First-principles data

GaH insertion into H3Si-NH2
functional: CCSD(T) at the basis limit
well depth of the reactant complex: 30.85 kJ mol⁻¹
insertion barrier height: 70.41 kJ mol⁻¹
reaction energy ΔE: -82.77 kJ mol⁻¹

SiHF insertion into H3Si-OH
functional: CCSD(T) at the basis limit
well depth of the reactant complex: 48.47 kJ mol⁻¹
insertion barrier height: -15.79 kJ mol⁻¹
reaction energy ΔE: -208.81 kJ mol⁻¹